First-principles data

PET-OMat-S (machine-learned potential) gives Hf2 Sn1 Zn2 (space group Cmmm, no. 65) a heat of formation of -0.23 eV atom⁻¹. r2SCAN+SOC gives Ir3 Mg2 Zn3 (space group Amm2, no. 38) (remark: doubtful: it includes the strain energy of another functional's geometry) a heat of formation of -0.29 eV atom⁻¹. HSE06 predicts that Bi2 O6 Pb1 Ti1 (space group R3, no. 146) has a heat of formation of -1.63 eV atom⁻¹. r²SCAN predicts that Ge4 O1 S7 (space group P1, no. 1) has a heat of formation of -0.50 eV atom⁻¹. mBEEF predicts that OsIn3 (space group P42/mnm) (remark: doubtful: it includes the strain energy of another functional's geometry) has a heat of formation of -0.04 eV atom⁻¹. TM predicts that Al1 C1 W2 (space group P63/mmc, no. 194) has a heat of formation of -0.01 eV atom⁻¹. RPA@r2SCAN gives H4 K1 N2 Na1 (space group Pm, no. 6) a heat of formation of -0.33 eV atom⁻¹. r²SCAN gives Cd3 S2 Se4 Zn3 (space group Cm, no. 8) a heat of formation of -0.82 eV atom⁻¹. r2SCAN+D3(BJ) predicts that S2 Sc3 Se2 (space group C2/m, no. 12) has a heat of formation of -2.18 eV atom⁻¹. HSE06 predicts that ilmenite TiFeO3 (space group R-3, no. 148) has a heat of formation of -2.57 eV atom⁻¹. Experimentally, it has a formation enthalpy of -1231.2 kJ/mol (ilmenite, 298.15 K). r2SCAN+SOC gives Pt2 Y1 Zn1 (space group I4/mmm, no. 139) a heat of formation of -0.88 eV atom⁻¹. HSE06 gives Hg2 Se1 Te3 Zn2 (space group P-4m2, no. 115) a heat of formation of -0.47 eV atom⁻¹. HSE06 predicts that Ra2YBiO6 (space group C2/m) (remark: doubtful: it includes the strain energy of another functional's geometry) has a heat of formation of -2.46 eV atom⁻¹. r²SCAN gives Al2 Ge2 La1 (space group I4/mmm, no. 139) a heat of formation of -0.45 eV atom⁻¹. SevenNet-l3i5 (machine-learned potential) predicts that Ag1 Br1 Cs2 (space group P4/mmm, no. 123) has a heat of formation of -0.86 eV atom⁻¹. PET-OMAD-S (machine-learned potential) predicts that Cd3 Hg3 S2 Se2 Te2 (space group Cm, no. 8) has a heat of formation of -0.33 eV atom⁻¹. WC predicts that Cd1 Mg4 S6 Zn1 (space group C2/m, no. 12) has a heat of formation of -1.25 eV atom⁻¹. vdW-DF-cx gives Ba1 Ca3 Te4 (space group P4/mmm, no. 123) (remark: doubtful: it includes the strain energy of another functional's geometry) a heat of formation of -1.68 eV atom⁻¹. LDA predicts that Cd1 Pb2 Se2 Te1 (space group P3m1, no. 156) has a heat of formation of -0.43 eV atom⁻¹. optB88-vdW predicts that Cd1 I6 In1 Tl1 (space group P312, no. 149) has a heat of formation of -0.85 eV atom⁻¹. PBEsol gives Cd2 Pb2 S3 Te1 (space group R3m, no. 160) a heat of formation of -0.37 eV atom⁻¹. r2SCAN-L gives Hf1 N1 Nb1 (space group Cmmm, no. 65) a heat of formation of -1.13 eV atom⁻¹. PBEsol gives Ga1 La2 Ni1 (space group P4/mmm, no. 123) a heat of formation of -0.36 eV atom⁻¹. r²SCAN predicts that Cs2HfF6 (space group P-3m1) has a heat of formation of -3.72 eV atom⁻¹. SevenNet-0 (machine-learned potential) gives Cl2 F1 Lu1 (space group C2/c, no. 15) a heat of formation of -2.87 eV atom⁻¹. PET-OMat-S (machine-learned potential) gives Au4 Ta1 (space group I4/m, no. 87) a heat of formation of -0.01 eV atom⁻¹. r2SCAN+D3(BJ) gives As3 I4 P1 Te4 (space group P3m1, no. 156) a heat of formation of -0.19 eV atom⁻¹. PBEsol gives Ag2 Ge1 S3 (space group Cc, no. 9) a heat of formation of -0.24 eV atom⁻¹. In the lab, Ag2 Ge1 S3 (Cmc21) shows a formation enthalpy of -198 kJ/mol (298 K, EMF). r²SCAN gives La3InO (space group P4/mmm) a heat of formation of -1.45 eV atom⁻¹. r²SCAN predicts that SrYZn (space group I4/mmm) has a heat of formation of -0.13 eV atom⁻¹. r²SCAN predicts that Ge1 Nb1 W1 (space group P-62m, no. 189) has a heat of formation of -0.21 eV atom⁻¹. LDA predicts that P1 Y1 Zn1 (space group P-6m2, no. 187) has a heat of formation of -0.94 eV atom⁻¹.